compound  symmetry  system  theory  remark  result
NHNH on Mo(111)  -  -  RPBE//rev-vdW-DF2  the same calculation in rev-vdW-DF2 missed its lab check  binding energy to the surface (negative if bound) -2.22 eV; E$_{form}$ using NH$_3$ gas and H$_2$ gas as references 1.03 eV
α-quartz SiO2  P3221  As on Si's site next to Mg on Si's site, charge -1  r2SCAN  -  O Bader charge (one atom, 4.5 Å from the defect center) -1.62 e; Si Bader charge (one atom, 4.6 Å from the defect center) 3.23 e; O Bader charge (one atom, 5.0 Å from the defect center) -1.62 e
the gas-phase dissociative electron attachment e⁻ + RhF2(OH) → RhF(OH)⁻ + F  -  -  B2GP-PLYP-D3(BJ)//ωB97X-D3(BJ)  not checked against measurements  0 K thermochemical limit for the reaction 0.66 eV
gas-phase reaction SiMeCl3 + H2O → SiMeCl2(OH) + HCl  -  -  ωB97M-V//PBE0-D3(BJ)  not checked against measurements; the barrier from the reactants' complex may be much higher  apparent enthalpy barrier of the single step at 298 K, relative to infinitely separated reactants 74.4 kJ/mol; Gibbs free energy of activation at 298 K and 1 bar (one step, relative to separated reactants) 118 kJ/mol; Gibbs free energy of activation at 500 K and 1 bar (one step, relative to separated reactants) 149 kJ/mol; Gibbs free energy of activation at 700 K and 1 bar (one step, relative to separated reactants) 179 kJ/mol
gas-phase dissociative electron attachment e⁻ + NiCl2(NMe3) → NiCl(NMe3) + Cl⁻  -  -  PBE0-D3(BJ)//ωB97X-D3(BJ)  not checked against measurements  0 K thermochemical limit for the reaction -0.04 eV
non-crystalline In–Ga–Zn oxide with [In]:[Ga]:[Zn] = 3:1:2  -  O atom (bonded to 1 In, 1 Ga and 2 Zn; 3.58 Å from the defect) at interstitial H (charge +1; as a hydroxyl; nearest metals Zn at 2.3 Å, Zn at 2.5 Å, Zn at 2.5 Å, In at 2.6 Å and In at 2.7 Å)  r2SCAN  not checked against measurements; a learned potential made the glass; without the cell's charged background, about 0.2 eV higher per unit of positive charge; with the core hole its sign may differ  initial-state ΔBE(O 1s) vs. the O mean in the defect-free film 0.39 eV; O 1s BE shift (initial state only, same atom, defective minus pristine) 0.02 eV
amorphous Al2O3 on ZnO(11-20)  -  model's 2 O atoms bonded to three Zn in the ZnO in a stack  PBEsol on HSE06 geometries  atoms' shifts narrowly missed their lab check; one small model of the interface  mean initial-state O 1s binding energy shift relative to the average in the ZnO interior -0.85 eV; lowest initial-state shift ΔE$_B$ of the O 1s level relative to its mean in the interior of the ZnO -0.94 eV; maximum O 1s BE shift in the initial-state approximation, referenced to the mean BE inside the ZnO -0.75 eV
MoSi$_2$  I4/mmm, No. 139  Ag dissolved, rich limits set by the pure elements or spontaneous vacancies, ignoring other compounds  RPBE on r2SCAN geometries  not checked against measurements; may not be converged with the cell's size; this route is in doubt  equilibrium interstitial diffusion activation energy Q in the Mo-rich limit, measured from its lowest-energy site 6.69 eV; equilibrium interstitial diffusion activation energy Q in the Si-rich limit, measured from its lowest-energy site 6.11 eV
non-crystalline In–Ga–Zn oxide with [In]:[Ga]:[Zn] = 1:1:4  -  O atom (bonded to 3 In and 1 Zn; 3.46 Å from the defect) at interstitial H (charge -1; as H on metal; nearest metals Zn at 1.6 Å, Zn at 1.8 Å, In at 2.9 Å, Zn at 3.0 Å and In at 3.3 Å)  HSE06 on r2SCAN geometries  such values missed their lab check; a learned potential made the glass; usually not the lowest form at this charge  ¹⁷O C_Q -2.64 MHz
AlMe2Cl adsorbed on bare Ge(111), with adatoms and rest atoms (2×2)  -  coverage 0.60 per nm², intact  r2SCAN+rVV10  this method missed its lab check; counts from the monomer, though the vapour can be largely dimers  ΔE$_{ads}$ (negative means binding) -1.14 eV
a-InGaZnO$_4$ cooled at a rate of 3 × 10¹² K/s  -  O atom (neighbours Ga at 1.88 Å (which has 4 O), Ga at 2.00 Å (3 O), Zn at 2.08 Å (4 O), Zn at 2.30 Å (4 O); 2.47 Å from the defect) at an O vacancy (charge 0; the missing O was bonded to 2 Ga and 2 Zn; nearest metals Ga at 1.5 Å, Zn at 1.8 Å, Zn at 1.9 Å, Ga at 2.4 Å and Zn at 3.5 Å), 1 eV broadening, energy scale calibrated to ZnO's measured peak  r2SCAN with a full core hole  such values missed their lab check; a learned potential made the glass  O K-edge XANES onset energy at σ = 0.25 Mb 532.45 eV; absorption-weighted mean photon energy ⟨E⟩ at the O K edge from 528 to 548 eV 538.27 eV; O K-edge XAS peak position (only peak) 535.9 eV
aqueous cleavage of the In-O bond of In(OH)2(H2O)-OSn(OH)3 (a cluster model of an oxide of In, Ga, Zn or Sn, such as IGZO or ITO) by F⁻  -  3 further explicit waters, etchant at 1 mol/L, a path on which the metal first binds the new group  LC-ωPBE-D3(BJ)/SMD//B3LYP-D4  this method missed its lab check; the metal has fewer neighbors than in many solids, so may react far more easily than its film; the metal may hold too few waters; ωB97M-V's barriers on metals are below measured ones; forms with a further bridge, which can be much lower, were left out  ΔG‡ at 25 °C (maximum rise in G from the reactants or any prior minimum) 32.6 kJ/mol; log10 of the Eyring rate constant per bond (s⁻¹) at 25 °C and 1 M etchant 7.1
TiN(111) surface with a full O monolayer at bulk-continuation N sites, one in three O present as O-H  -  reaction O-H* + HfCp(NMe2)3 → O-Hf(C5H5)(NMe2)2* + HNMe2 (with further changes of bonds; HfCp(NMe2)3 = (cyclopentadienyl)tris(dimethylamido)hafnium), 0.93 nm² cell  r2SCAN+rVV10  not checked against measurements; other bonds change too; the gaseous product is hardly bound there  final-state energy with products adsorbed, relative to reactants at infinite separation -2.15 eV
a-Ga$_2$O$_3$  -  Ga atom (neighbours O at 1.84, 1.85 and 1.87 Å; nearest metal Ga at 2.73 Å; 1.8 Å from the defect) with the most spin in its sphere at an O vacancy holding one H (charge 0; as H on metal; the missing O was bonded to 3 Ga; nearest metals Ga at 1.7 Å, Ga at 1.8 Å, Ga at 1.9 Å, Ga at 3.3 Å and Ga at 3.3 Å)  HSE06 on r2SCAN geometries  a learned potential made the glass; this form is never the stable one in HSE06  s contribution to the local spin moment in the PAW sphere 0.147 electrons; p-projected spin density integrated over the atomic PAW sphere 0.125 electrons; on-site d spin population (PAW sphere) 0.009 electrons
one Mn atom on free-standing monolayer 1H-WSe2 with two Se vacancies, one in each face and as close as they can be  -  -  HSE06+rVV10 on r2SCAN+rVV10 geometries  not checked against measurements; assumes that the spin changes freely  out-of-plane migration barrier through the layer from the landing site 3.34 eV
beta-Si3N4  P63/m  B on Si's site next to C on Si's site, charge 0, C1 symmetry, local vibrational mode: the 5th highest of 5, in a phonon gap  r2SCAN  may lie within the host's longitudinal optical band  fraction of the mode's kinetic energy localized on the defect's B atom 0.26; normalized kinetic energy distribution (KED) weight in the mode for a neighboring N atom 1.42 Å away from the defect's C 0.09; normalized kinetic energy distribution (KED) weight in the mode for a neighboring N atom 1.34 Å away from the defect's C 0.08; fractional contribution to the mode kinetic energy from a Si atom in the neighbourhood of the defect 0.06; normalized kinetic energy distribution (KED) weight in the mode for a neighboring N atom 1.56 Å away from the defect's B 0.03; normalized kinetic energy distribution (KED) weight in the mode for a neighboring N atom 1.44 Å away from the defect's C 0.03
AlN  P6$_3$mc, No. 186  (01$\bar{1}$2) surface, wurtzite structure, 18.3 Å slab, relaxed in the 1×1 cell, a corrugated cut whose sides interlock by 0.61 Å, with N outermost on both sides, on one of the slab's two faces, for the Al atom 1.68 Å below the outermost atom  r2SCAN  may depend on the slab's thickness  outward displacement from the ideal bulk position -0.04 Å; magnitude of the lateral shift from the unrelaxed bulk position 0.07 Å; partial charge from Bader analysis 2.39 e; minimum Al-N distance 1.825 Å; atomic moment μ$_{at}$ 0.00 μB
GaAs  -  As monovacancy (VAs), charge 0, spin 1/2, about Cs symmetry, nucleus: As with 4 Ga at 2.44 to 2.48 Å, 2.48 Å from the atom with the most spin, mean of 2 alike  r2SCAN on HSE06 geometries  this charge is never the stable one; the isotropic part lacks core polarization; in a test radical the isotropic part was over 25% off the all-electron value  A$_{iso}$(⁷⁵As) 126 MHz; b(⁷⁵As) (anisotropic hf term, A∥ = a + 2b) 17.6 MHz
monoclinic ZrO$_2$ (P21/c), 6.25% Si on cation sites, with adjacent dopant planes stacked along the polar phase's c axis  -  stress-free, Zr30Si2O64 cell  r2SCAN+rVV10  not checked against measurements; the monoclinic phase is strongly distorted  average high-frequency dielectric constant ε$_∞$ 4.73
Si–O bond cleavage in the silicon oxynitride cluster model SiF$_3$-OSi(NH$_2$)$_3$ by HF together with H$_3$O⁺ in aqueous solution  -  3 further explicit waters, etchant at 1 mol/L, its parts already together, associative path  LC-ωPBE-D3(BJ)/SMD//B3LYP-D4  this method missed its lab check  TS4 free energy referenced to the infinitely separated reactants (Si–O bond rupture and H transfer, 25 °C) -33.8 kJ/mol; ΔG(separated reactants → product complex) at 25 °C -58.6 kJ/mol
the reaction Co(acac)3(g) + 2 Si2Cl6(g) + 3/2 H2(g) → CoSi(s) + 3 SiCl4(g) + 6 C2H4(g) + 3 CO2(g)  -  acac: acetylacetonate  ωB97M-V with measured sublimation enthalpies and rev-vdW-DF2's formation energy of the solid  this method missed its lab check  Δ$_r$H(298 K) 1.41 eV
wurtzite Al0.83Sc0.17N with In on 8.33% of the cation sites  -  stress-free, one quasi-random Al36Sc8In4N48 cell, single domain  LDA  not checked against measurements  elastic constant C$_{11}$ 327 GPa; elastic constant C$_{12}$ 148 GPa; elastic constant C$_{13}$ 128 GPa; elastic constant C$_{33}$ 272 GPa; elastic constant C$_{44}$ 96 GPa
hydrolytic cleavage by H$_3$O⁺(aq) of the Si–O bond in Si(NH$_2$)$_2$(OH)-OSiH$_3$ (a molecular model of SiO_xN_y)  -  3 further explicit waters, etchant at 1 mol/L, associative path  DLPNO-CCSD(T)/CBS//B3LYP-D4 plus ωB97M-V/SMD solvation  this method missed its lab check  Gibbs free energy of the reactant complex relative to the separated reactants at 25 °C -14.0 kJ/mol; relative Gibbs energy of TS1 (Si-O formation, 25 °C, separated reactants taken as zero) 6.7 kJ/mol; Gibbs free energy of the first intermediate (adduct) relative to the separated reactants at 25 °C -11.6 kJ/mol; Gibbs energy ΔG of the 2nd intermediate (addition complex) relative to the infinitely separated reactants at 25 °C 5.1 kJ/mol; free energy of the third transition state (2 hydrogen transfers) relative to the isolated reactants at 25 °C 8.2 kJ/mol; relative Gibbs energy of intermediate 3 (adduct, 25 °C, separated reactants = 0) -72.2 kJ/mol
BPSG dielectric containing three boron and two phosphorus atoms per 14 silicon atoms (represented by Si$_{28}$B$_6$P$_4$O$_{75}$)  -  reaction P=O + NH3 → P(NH2)-OH of one molecule with one P=O bond, at one 1.45 Å bond picked for a low transition state, with the attacked P bonded to O at 1.45, O at 1.56, O at 1.57 and O at 1.58 Å, and the double bond's O to P at 1.45 Å, the 1st of 2 such  r2SCAN+rVV10  the glass is a bond-switching model  ZPE correction to the energy of the reactant complex (relative to the isolated molecule and pristine glass) 0.06 eV; zero-point vibrational energy (ZPVE) correction to the saddle-point energy relative to the free molecule and the gas-free glass 0.00 eV; ZPE correction to the reaction energy (from the gas-phase molecule and pristine glass) 0.13 eV